First-principles data

compound  symmetry  functional  bulk modulus [GPa]
tetragonal Ti2V2Si4As3P  #107  r2SCAN  148
tetragonal ZrIr2Au intermetallic  #123  PBEsol  256